With DFT (r2SCAN), we obtain for interfacial Sn in the Ru(0001)/Ti(0001) coincidence cell (interfacial solute density of one atom per 1.01 nm², 16:13 surface cells in coincidence at 13.9°, titanium layer strained by 2.2% and 2.2%) (remark: not checked against measurements; an idealized interface, with no sites tried inside the Ti; the conductor would break within itself first) a free-surface segregation energy from a substitutional site in bulk Ru (negative if bound) (solute on the Ti fracture surface) of -1.63 eV.